With r2SCAN+rVV10, we obtain for a-Se₅₇As₂₁In₁₇Ag₅ (remark: a learned potential made the glass) a specific heat capacity in the harmonic approximation at 500 K of 0.287 J/(g K) and a specific heat capacity in the harmonic approximation at 600 K of 0.288 J/(g K).

Calculations on Ni₆₃W₂₀B₁₇ metallic glass with DFT (r2SCAN) (remark: a learned potential made the glass) yield a Kubo-Greenwood resistivity at 300 K of 141 μΩ-cm.

With r2SCAN+rVV10, we obtain for a-ZnO-Ga₂O₃-In₂O₃ (22.7 mol% Ga₂O₃ and 19.1 mol% In₂O₃, balance ZnO) (remark: a learned potential made the glass; this method failed its lab check; its conductivities tend to be low) an Allen-Feldman thermal conductivity at 100 K of 0.459 W/mK, an Allen-Feldman thermal conductivity at 150 K of 0.589 W/mK, an Allen-Feldman thermal conductivity at 200 K of 0.675 W/mK, an Allen-Feldman thermal conductivity at 250 K of 0.732 W/mK, an Allen-Feldman thermal conductivity at 400 K of 0.819 W/mK and an Allen-Feldman thermal conductivity at 500 K of 0.845 W/mK.

With r2SCAN+rVV10, we obtain for a-Se₆₈As₂₄Te₈ (remark: a learned potential made the glass) a specific heat capacity in the harmonic approximation at 100 K of 0.221 J/(g K), a specific heat capacity in the harmonic approximation at 150 K of 0.259 J/(g K), a specific heat capacity in the harmonic approximation at 200 K of 0.276 J/(g K), a specific heat capacity in the harmonic approximation at 250 K of 0.286 J/(g K), a specific heat capacity in the harmonic approximation at 300 K of 0.291 J/(g K) and a specific heat capacity in the harmonic approximation at 400 K of 0.297 J/(g K).

With r2SCAN with HSE06's shift, we obtain for a-TiO₂-ZrO₂-HfO₂-La₂O₃ (molar ratio 33.5:30.3:28.1:8.1) (remark: a learned potential made the glass) a calculated Tauc-plot optical bandgap of 4.530 eV and a real part of the refractive index at 633 nm of 2.184.

With r2SCAN+rVV10, we obtain for a-Te₆₇Ge₂₆Se₇ (remark: a learned potential made the glass; its conductivities tend to be high) a Cahill minimum lattice thermal conductivity at 300 K of 0.24 W/mK, a high-temperature minimum thermal conductivity (Cahill model) of 0.24 W/mK, a longitudinal sound velocity v_l of 2.22 km/s and a transverse speed of sound of 1.19 km/s.

With r2SCAN+rVV10, we obtain for a-Al₂O₃-SiO₂-MgO (molar ratio 47.1:42.6:10.3) (remark: a learned potential made the glass) a mean Z*_Al of 2.76 e, a mean Z*_Mg of 2.04 e, a mean Z*_O of -1.74 e and a mean Z*_Si of 3.13 e.

Calculations on amorphous B74N26 at 2.911 g/cm³ with r2SCAN+rVV10 (remark: a learned potential made the glass) yield a Cahill minimum lattice thermal conductivity at 300 K of 1.9 W/mK, a high-temperature minimum thermal conductivity (Cahill model) of 4.8 W/mK, a longitudinal sound velocity v_l of 13.8 km/s and a transverse speed of sound of 8.45 km/s.

With a learned potential, we obtain for amorphous Ge30S58.8Te11.2 a density of 2.932 g cm⁻³, a number of atoms per unit volume of 32.137 atoms/nm³ and an average CN of 2.616.

With r2SCAN+rVV10, we obtain for amorphous TiO₂-doped ZrO₂ (19 mol% TiO₂) (remark: a learned potential made the glass; this method failed its lab check; its conductivities tend to be low) an Allen-Feldman thermal conductivity at 300 K of 1.07 W/mK and a thermal diffusivity D at T = 300 K of 0.418 mm²/s.

Calculations on amorphous Ge23Sb18Te48Se11 with r2SCAN+rVV10 (remark: a learned potential made the glass; its conductivities tend to be high) yield a Cahill minimum lattice thermal conductivity at 300 K of 0.25 W/mK, a high-temperature minimum thermal conductivity (Cahill model) of 0.25 W/mK, a longitudinal sound velocity v_l of 2.26 km/s and a transverse speed of sound of 1.21 km/s.

With r2SCAN with HSE06's shift, we obtain for amorphous Zr75Sr19La6 oxide (remark: a learned potential made the glass) a calculated Tauc-plot optical bandgap of 5.300 eV and a real part of the refractive index at 633 nm of 2.077.

With r2SCAN+rVV10, we obtain for amorphous Ta61Ti26La13 oxide (remark: a learned potential made the glass; this method failed its lab check; its conductivities tend to be low) an Allen-Feldman thermal conductivity at 600 K of 0.849 W/mK.

Calculations on a-BaO-Al₂O₃-SiO₂ (molar ratio 47.3:21.2:31.5) with DFT (r2SCAN) (remark: a learned potential made the glass) yield a static relative permittivity ε_r of 9.697.

Calculations on a-TiO₂-Lu₂O₃-ZrO₂ (molar ratio 60:25:15) with r2SCAN+rVV10 (remark: a learned potential made the glass; this method failed its lab check; its conductivities tend to be low) yield an Allen-Feldman thermal conductivity at 300 K of 0.856 W/mK and a thermal diffusivity D at T = 300 K of 0.335 mm²/s.

With r2SCAN with HSE06's shift, we obtain for a-S₅₉Ge₂₃In₁₈ (remark: a learned potential made the glass; this method failed a lab check: Tauc gap, between like materials) a calculated Tauc-plot optical bandgap of 1.715 eV.

Calculations on a-SiO₂-MgO-Al₂O₃ (molar ratio 72.6:22.1:5.3) with DFT (r2SCAN) (remark: a learned potential made the glass) yield a static relative permittivity ε_r of 5.379.

With r2SCAN with HSE06's shift, we obtain for a-Si₀.₆₂B₀.₃₃H₀.₀₅ (2.071 g/cm3) (remark: a learned potential made the glass; this method failed a lab check: refractive index) a real part of the refractive index at 633 nm of 3.592.

Calculations on Mg on Zn's site in amorphous InGaZnO4 (mean over sites) with DFT (r2SCAN) (remark: the same calculation in HSE06 failed its lab check; a learned potential made the glass) yield an ε(+/0) − E_v of -0.14 eV.

Calculations on a-SiO₂-Al₂O₃-CaO (molar ratio 50.6:23.5:25.9) with r2SCAN+rVV10 (remark: a learned potential made the glass) yield a Cahill minimum lattice thermal conductivity at 300 K of 1.1 W/mK, a high-temperature minimum thermal conductivity (Cahill model) of 1.4 W/mK, a longitudinal sound velocity v_l of 6.36 km/s and a transverse speed of sound of 3.62 km/s.

Calculations on Sb on W's site in amorphous WO3 with hybrid DFT (HSE06) (remark: this method missed its lab check; a learned potential made the glass; only 3 of 6 sites gave a value) yield a σ of the vertical level E − E_V over sites, q = -2 → -3 of 0.34 eV.

Calculations on amorphous As21Ge17Te62 with DFT (r2SCAN) (remark: a learned potential made the glass) yield a static relative permittivity ε_r of 22.744.

With r2SCAN+rVV10, we obtain for a-As₃₀Ge₃₀Te₂₈Se₁₂ (remark: a learned potential made the glass; this method failed its lab check; its conductivities tend to be low) an Allen-Feldman thermal conductivity at 600 K of 0.151 W/mK.

With r2SCAN+rVV10, we obtain for amorphous As27Si6Te49S18 (remark: a learned potential made the glass) a density of 4.76 g cm⁻³.

Calculations on a-Se₇₀Ge₁₈Te₁₂ with r2SCAN+rVV10 (remark: a learned potential made the glass) yield a specific heat capacity in the harmonic approximation at 500 K of 0.293 J/(g K) and a specific heat capacity in the harmonic approximation at 600 K of 0.294 J/(g K).

With r2SCAN+rVV10, we obtain for a-Al₂O₃-SiO₂-SrO (molar ratio 29:36.1:34.8) (remark: a learned potential made the glass) a density of 3.24 g cm⁻³.

With r2SCAN+rVV10, we obtain for a-La₂O₃-HfO₂-ZrO₂ (molar ratio 52.7:39.7:7.6) (remark: a learned potential made the glass) an electronic contribution to the dielectric constant of 4.29 and a total static dielectric constant of 25.4.

With hybrid DFT (HSE06), we obtain for the point defect S_{Ta} in a-O₇₁.₄₃Ta₂₈.₅₇ (arithmetic mean over sites) (remark: this method missed its lab check; a learned potential made the glass) a vertical defect level above E_v, charge state 0 to -1 of 3.55 eV, a vertical trap depth below the conduction band edge for q = 0 → -1 of 1.34 eV, a vertical defect level above E_v, charge state -1 to 0 of 0.32 eV and a vertical trap depth below the conduction band edge for q = -1 → 0 of 4.53 eV.

With r2SCAN with HSE06's shift, we obtain for amorphous Si86Sr14 oxynitride with 71% N (remark: a learned potential made the glass) a calculated Tauc-plot optical bandgap of 4.748 eV and a real part of the refractive index at 633 nm of 1.892.

With r2SCAN+rVV10, we obtain for amorphous La57Hf43 oxide (remark: a learned potential made the glass) a specific heat capacity in the harmonic approximation at 100 K of 0.144 J/(g K), a specific heat capacity in the harmonic approximation at 150 K of 0.205 J/(g K), a specific heat capacity in the harmonic approximation at 200 K of 0.249 J/(g K), a specific heat capacity in the harmonic approximation at 250 K of 0.279 J/(g K), a specific heat capacity in the harmonic approximation at 300 K of 0.300 J/(g K) and a specific heat capacity in the harmonic approximation at 400 K of 0.326 J/(g K).

With r2SCAN+rVV10, we obtain for a-Y₀.₃₈Al₀.₃₄Hf₀.₂₈O₀.₇₅N₀.₅₉ (remark: a learned potential made the glass; this method failed its lab check; its conductivities tend to be low) an Allen-Feldman thermal conductivity at 600 K of 0.944 W/mK.

Calculations on a-Hf₀.₇₈La₀.₂₂O₀.₈₇N₀.₆₈ with r2SCAN+rVV10 (remark: a learned potential made the glass; this method failed its lab check; its conductivities tend to be low) yield an Allen-Feldman thermal conductivity at 300 K of 0.754 W/mK and a thermal diffusivity D at T = 300 K of 0.331 mm²/s.